HSE06 gives the (001) surface of Ag2Al [No. 129] (d_slab = 12.0 Å) (remark: doubtful: it includes the strain energy of another functional's geometry) a surface energy of 1.3 J/m².
r2SCAN gives the V_Ti^{0} defect (site 2 of 3) in Ti7MoC4 [No. 160] (24 atoms/cell) a mean outward shift of the defect site's first shell of neighbours of 0.049 Å and a largest shift of a host atom of 0.090 Å.
HSE06 predicts that the V_As^{0} defect (4-fold site) in Sr3Cu2Zn2As4 [No. 164] (33-atom host supercell, chemical potentials taken from the elemental phases) (remark: doubtful: it includes the strain energy of another functional's geometry) has a formation energy of 3.4 eV.
HSE06 gives the (11-20) surface of RbMoTeO6 [P312] (10.7 Å film) an electron affinity of 4.4 eV.
PET-OMAD-S (machine-learned potential) gives the In_Hg defect in Cu2HgGeSe2Te2 [No. 5] (1 in every 4 substituted) a substitution energy of -0.2 eV.
PBEsol predicts that KAcCl4 [No. 123] has a formation energy of -2.4 eV per atom.
r2SCAN gives the (110) surface of TiVRhGa [No. 216] (d_slab = 10.8 Å) a mean distance to the nearest neighbour of 2.579 Å, a distance between the film's outermost nuclei of 8.883 Å and a shortest distance between two atoms of 2.476 Å.
r2SCAN gives Fe3GaSn2 [No. 191] a lattice constant a of 5.130 Å and a lattice constant c of 4.509 Å.